First-principles data

compound, symmetry, method, E_f [eV per atom], expt.
ScSnH, P-6m2, r2SCAN meta-GGA, -0.62, -
ordered NaBr0.5Cl2.5, C2/m, r²SCAN+rVV10, -1.11, -
K4BaBi2, Pmm2, r2SCAN meta-GGA, -0.66, -
LuY2C6, I4/mmm, GGA-PBE, -0.19, -
CsScSe2, R-3m, r²SCAN+rVV10, -1.86, -
TlAsO4, I-4, r2SCAN meta-GGA, -1.03, -
LuCuCd2Se4, P3m1, r²SCAN+rVV10, -1.01, -
Sc3AsO6, P-3, r²SCAN+D4, -3.22, -
Cs2TeO4, P4122, r2SCAN meta-GGA, -1.50, -
YPd3H, P63/mmc, GGA-PBEsol, -0.78, -
CaBiI, P21/m, r²SCAN+rVV10, -1.21, -
CeThN2Te, I4mm, r2SCAN meta-GGA, -1.93, -
Ag3CuBr4, P-43m, r²SCAN+rVV10, -0.34, -
Na4SnSe4, P-421c, r²SCAN+rVV10, -1.08, -
ZrBr4, I-42m, r²SCAN+rVV10, -1.48, "ZrBr4 (cubic, Pa-3): formation enthalpy -760.7 kJ/mol (298 K)"
PdSeS, P212121, r²SCAN+rVV10, -0.32, -
CsKSn2As2, Pm, r2SCAN meta-GGA, -0.43, -
Cd2B5O9I·H2O, P1, r2SCAN meta-GGA, -2.02, -
Rb4ZnSbCl3, P63/mmc, HSE06 hybrid DFT, -1.54, -
CuPtAsS2, Cmc21, r2SCAN meta-GGA, -0.48, -
Pb2SI2, R-3m, r²SCAN+rVV10, -0.69, -
Ca2FeN2, C2/m, r2SCAN meta-GGA, -0.90, -
CsSn(CO3)F, P-6m2, GGA-PBE, -1.73, -
Ge3SeS2, P3m1, r2SCAN meta-GGA, -0.17, -